DFT results

A zinc–arsenic defect pair (Zn_{Si}–As_{Si}) in diamond cubic Si (charge +1, spin 1, about C3v symmetry, nucleus: Si with 4 Si at 2.35 to 2.36 Å, 5.95 Å from the atom with the most spin, mean of 3 alike) was studied in DFT-HSE06 (remark: the ground state is unsure; probably depends on the cell's size), where its integrated spin magnetization in the atom's Voronoi volume equals 0.024 electrons, its s contribution to the site's PAW-sphere spin magnetisation equals 0.001 electrons, its integrated p spin density inside the atomic PAW sphere equals 0.011 electrons and its d-orbital spin population in the atom's PAW sphere equals 0.001 electrons.